Task: estimate the SevenNet-l3i5 (machine-learned potential) result for Al2RuBiO6 (space group R3, No. 146).
Answer: bulk modulus 163 GPa

Q: What does rSCAN give for WO3 (space group Pm-3m, No. 221) (+0.5% biaxial strain in the (001) plane)?
A: The strain energy per atom is 1.222 meV/atom and the mean in-plane stress (negative in compression) is 3.435 GPa.

Task: estimate the LDA result for a 2D form of ReSeTe (remark: doubtful).
Answer: frequency of the lowest Γ-point optical mode (negative values denote imaginary frequencies) 142.1 cm⁻¹

Q: What does LDA give for Cu3Ag2Se4 (space group P-43m, No. 215) (+1.6% biaxial strain in the (001) plane)?
A: The calculated bandgap energy is 0.00 eV.

Q: What does r²SCAN give for ZrMoSiGe (space group Pmmm) (at 3 GPa)?
A: The D(E) averaged from about 0.2 eV below to about 0.2 eV above EF is 0.511 states/eV per atom and the mean magnitude of the group velocity on the Fermi surface is 5.850 10⁵ m/s.

Task: estimate the SCAN result for CuCo (space group P-6m2, No. 187) (+1.6% biaxial strain in the (10-10) plane).
Answer: net spin moment 0.90 Bohr magnetons per atom

Task: estimate the PBE result for Pt8CoFe2Mn (space group Pmm2, No. 25).
Answer: density 16.90 g/cm^3, average nearest-neighbor distance 2.701 angstrom, cell parameter a 3.874 angstrom, lattice parameter b 3.879 angstrom, cell parameter along the c axis 11.68 angstrom and avg. NN distance at the Pt site (12 neighbors) 2.750 angstrom

Q: What does r²SCAN give for AlRu5Ta2Ti2 (space group Amm2, No. 38)?
A: The average volume per atom is 14.8 Å^3/atom.